First-principles data

* hexagonal NaAgTe [P6_3/mmc]: DFT-PBEsol theoretical E_gap 0.21 eV
* NiAs-type SnCu [P6_3/mmc], -2.4% (10-10) biaxial strain: HSE03 theoretical E_gap 0.00 eV
* orthorhombic ordered ZrMoAl0.75Ga0.25 [Amm2], +1.2% (001) biaxial strain: hybrid DFT (HSE06) theoretical E_gap 0.00 eV
* In2AlGaN3As [Cm]: hybrid DFT (HSE06) theoretical E_gap 0.00 eV
* tetragonal Ga2GeSe [I-42d], under 4 GPa: DFT (r2SCAN) theoretical E_gap 1.21 eV
* orthorhombic ordered Na0.8Li0.2I [Immm]: DFT (LDA) theoretical E_gap 3.38 eV
* tetragonal RhB [I4/mmm]: HISS+SOC theoretical E_gap 0.00 eV
* trigonal ordered CdSe0.625Te0.375 [P3m1]: hybrid DFT (HSE06) theoretical E_gap 0.94 eV
* trigonal PdAg2Br6 [P-31m]: PBE0 theoretical E_gap 1.17 eV
* tetragonal CaMg2Cd2 [I4/mmm], in the CaMg2Zn2 lattice: TM theoretical E_gap 0.00 eV
* trigonal Hg3SSe2 [P3m1]: HISS theoretical E_gap 0.33 eV
* tetragonal TiZr2Si2 [P4/mbm]: SCAN theoretical E_gap 0.00 eV
* K4OBrI [I4mm]: HISS theoretical E_gap 2.95 eV
* monoclinic In4NSbPAs [Cm]: hybrid DFT (HSE06) theoretical E_gap 0.00 eV
* MnV2S6 [C2/m]: HSE06+D3(BJ) (remark: doubtful) theoretical E_gap 0.00 eV
* CdZnGa4O8 [R3m]: TASK theoretical E_gap 2.39 eV
* tetragonal ZnAt2 [I-42d]: rev-vdW-DF2 theoretical E_gap 1.64 eV
* rhombohedral ordered NaSn0.5Ge0.5Cl3 [R3]: hybrid DFT (HSE06) theoretical E_gap 4.64 eV
* rhombohedral MoSTe [R3m], -1% (0001) biaxial strain: GW (G₀W₀@r2SCAN) theoretical E_gap 0.85 eV
* hawleyite (CdS), uniaxial strain ε = +0.75% along [111]: GW (G₀W₀@HSE06) theoretical E_gap 2.47 eV [expt.: unstrained CdS (sphalerite, F-43m): band gap = 2.42 eV (298 K)]
* orthorhombic Zn7S3Te4 [Imm2], under +4.5% shear between [001] and [100]: TASK theoretical E_gap 1.93 eV
* YZrSnC [P-6m2]: hybrid DFT (HSE06) theoretical E_gap 0.00 eV
* rhombohedral TlCu2InCl6 [R-3], under 4 GPa: evGW0@r2SCAN theoretical E_gap 3.64 eV
* ZnHg2Cu3 [P-3m1]: hybrid DFT (HSE06) theoretical E_gap 0.00 eV
* monoclinic ordered Sr0.5Ca0.5PbTe0.5Se1.5 [Pm]: GW (G₀W₀@r2SCAN) theoretical E_gap 2.23 eV
* antimonselite (Sb2Se3), uniaxial strain ε = +1% along [001]: HSE06+D3 theoretical E_gap 1.48 eV [expt.: unstrained Sb2Se3 (Pnma): band gap = 1.2 eV (300 K)]
* trigonal In2GaAsSb2 [P3m1]: rev-vdW-DF2 theoretical E_gap 0.00 eV
* rhombohedral MgGeTe2 [R-3m]: hybrid DFT (HSE06) theoretical E_gap 0.64 eV
* rhombohedral ordered HgS0.2Se0.2Te0.6 [R3m], uniaxial strain ε = -2% along [0001]: DFT-PBEsol theoretical E_gap 0.00 eV
* polar orthorhombic ZrO2: MN12-SX theoretical E_gap 5.75 eV [expt.: ZrO2 (phase not stated): band gap = 5.7 eV (approximate)]
* orthorhombic FrK3I4 [Cmmm]: HISS+SOC theoretical E_gap 4.69 eV
* IrPdCuGa [F-43m], at 2.5 GPa: hybrid DFT (HSE06) theoretical E_gap 0.00 eV